Computed values

TiRuTe [F$\bar{4}$3m]; r2SCAN shifted to the HSE06 gap; α$_{dir}$(589 nm) 1.6 per μm; maximum theoretical PV efficiency for a 0.5-micrometer-thick absorber (direct absorption only) 17.5 %
LaScPd$_2$Sn$_2$ [P$\bar{3}$m1]; DFT-r2SCAN; absorption cross section per unit volume of a small sphere in water from 400 to 700 nm 18 μm²/μm³; absorption cross section per unit volume of a small sphere in water from 700 to 1350 nm 8.2 μm²/μm³
HfZrCu$_2$ [P4/mmm]; DFT-r2SCAN; modulus of elasticity in shear 44.6 GPa; elastic modulus 120 GPa; transverse contraction ratio 0.35; D$_{calc}$ 9.64 g/cm3; bulk modulus (K) 129 GPa; A^U 0.15
PbGa$_2$I$_2$Br$_2$ [C2/m]; r2SCAN+rVV10; size of the Br NMR quadrupolar coupling C$_Q$ 67.5 MHz; frequency of the uppermost Br NQR line 33.8 MHz
CaSiO3 [P21/c]; DFT-r2SCAN; electron effective mass at 27° from the normal to the bc plane 0.46 m_e; electron m* (∥ b) 0.47 m_e; electron effective mass m$_e$* at 5° to [10$\bar{1}$] 0.49 m_e
BaYb2Mo4O16 [C2/c]; DFT-r2SCAN; opposite-spin valence band edge below the VBM 0.04 eV; width of the fully spin-polarized energy window above the CBM 2.77 eV
LaTi$_2$Rh$_2$ [I4/mmm]; DFT-r2SCAN; modulus of elasticity in shear 26.4 GPa; elastic modulus 73.8 GPa; transverse contraction ratio 0.39; D$_{calc}$ 7.34 g/cm3; bulk modulus (K) 116 GPa; A^U 0.18
Zr$_3$Pd$_2$Ga$_4$ [C2/m]; DFT-r2SCAN; average QTAIM charge of Zr 1.38 e; average QTAIM charge of Pd -1.22 e; average QTAIM charge of Ga -0.42 e